First-principles data

Calculations on Rh2Sn on 4H-SiC(000-1) with r²SCAN yield a specific interfacial energy of 0.75 J/m^2.
Calculations on an Y$_{3}$Ge$_{4}$(001) [Cmcm]/MgO$_{2}$H$_{2}$(0001) [P-3m1] junction with r2SCAN+rVV10 yield a shortest distance across the interface of 2.13 Å and an interface dipole potential of 2.78 eV.
Calculations on the La$_{3}$Nb–a-HfO$_{2}$ interface with r²SCAN (remark: a learned potential made the glass; this method failed a lab check: effective work function on HfO₂) yield an EWF of 3.228 eV.
With r2SCAN+rVV10 with HSE06 band edges, we obtain for Fd-3m LaNi2(111) on P63/mmc MoTe2(0001) (remark: this method failed a lab check: a barrier's change between two metals on one substrate) an n-type Schottky barrier height of 0.32 eV and a p-type Schottky barrier height of 0.89 eV.